OH-terminated anatase TiO2(001) (4.7 terminal OH nm⁻²), surface Ti atom (bonded to 5 O, and to F of the adsorbate; 1.6 Å below the adsorbate-free surface's top heavy atom; one of 2 alike) beside reacted XeF2 (split into Xe (with no bond to the surface) and 2 × F (on Ti)), coverage 0.78 per nm² by r2SCAN on r2SCAN+rVV10 geometries (remark: the real surface's full reconstruction is left out; other products may be lower) → net Bader charge of the titanium atom in the ground state 2.33 e, Bader charge on Ti in the core-hole state, including the charge of the hole 2.15 e, spread of initial-state Ti 2p3/2 binding-energy shifts over like sites (maximum minus minimum) 0.25 eV